Calculated properties

The (11-20) surface of TlInS2-III in P63/mmc (3.8 Å film) was studied in PBEsol, where its surface energy per unit area equals 0.2 J/m2.